DFT results

According to r²SCAN, NdAgAs₂ (space group No. 62) has a lightness (L*) of 74, a colour parameter a* of 0.00, a CIE 1976 b* coordinate of -1 and a C* of 1.

According to r²SCAN, BaLa4Al5 (space group P4/mmm) has a lightness (L*) of 82, a colour parameter a* of 0.00, a CIE 1976 b* coordinate of -4 and a C* of 4.

According to r²SCAN, Y₃PN₅ (space group No. 140) has a lightness (L*) of 43, a colour parameter a* of -5, a CIE 1976 b* coordinate of -6 and a C* of 8.

According to r²SCAN, Zr₅Si₃Sb (space group No. 193) has a lightness (L*) of 76, a colour parameter a* of 5, a CIE 1976 b* coordinate of 5 and a C* of 7.